We ran ωB97M-V//ωB97X-D3(BJ) on the gas-phase dissociation PH2(SiMe3) → PH(SiMe3) + H (remark: not checked against measurements) and found that its BDE(0 K) is 3.50 eV.

When the BBr$_{3}$ + CO dissociation channel of the isolated BBr$_{3}$(CO) molecule is calculated with ωB97M-V//ωB97X-D3(BJ) (remark: not checked against measurements), the BDE(0 K) is 0.00 eV.

We ran ωB97M-V//ωB97X-D3(BJ) on gas-phase ScO(OH) fragmenting into Sc(OH) and atomic oxygen (remark: not checked against measurements; spin-contaminated) and found that its BDE(0 K) is 6.54 eV.

We ran PBE0-D3(BJ)//ωB97X-D3(BJ) on the gas-phase dissociation GeH2(thf) → GeH(thf) + H (thf: tetrahydrofuran) (remark: not checked against measurements) and found that its BDE(0 K) is 2.89 eV.

We ran CCSD(T)//ωB97X-D3(BJ) on the gas-phase dissociation SnH2(PMe3) → SnH2 + PMe3 (remark: not checked against measurements) and found that its BDE(0 K) is 1.15 eV.

We ran B2GP-PLYP-D3(BJ)//ωB97X-D3(BJ) on the gas-phase dissociation ZnEtCl → ZnEt + Cl (remark: not checked against measurements) and found that its BDE(0 K) is 4.57 eV.

When the gas-phase dissociation WPhCl5 → WCl5 + Ph is calculated with PBE0-D3(BJ)//ωB97X-D3(BJ) (remark: not checked against measurements), the BDE(0 K) is 1.45 eV.

We ran PBE0-D3(BJ)//ωB97X-D3(BJ) on the gas-phase dissociation Ta(NEt)Cl3 → Ta(NEt)Cl2 + Cl (remark: not checked against measurements) and found that its BDE(0 K) is 4.89 eV.

When the gas-phase dissociation InH2Cl → InH2 + Cl is calculated with r2SCAN-D4//ωB97X-D3(BJ) (remark: not checked against measurements), the BDE(0 K) is 4.17 eV.

When the gas-phase dissociation HfCp2 → HfCp + Cp is calculated with B2GP-PLYP-D3(BJ)//ωB97X-D3(BJ) (remark: not checked against measurements; a ground state's spin is unsure; spin-contaminated), the BDE(0 K) is 4.77 eV.

We ran r2SCAN-D4//ωB97X-D3(BJ) on the Sc + OH dissociation channel of the isolated Sc(OH) molecule (remark: not checked against measurements) and found that its BDE(0 K) is 5.13 eV.

When the gas-phase dissociation ZnH(NHtBu) → ZnH + NHtBu is calculated with PBE0-D3(BJ)//ωB97X-D3(BJ) (remark: not checked against measurements), the BDE(0 K) is 3.20 eV.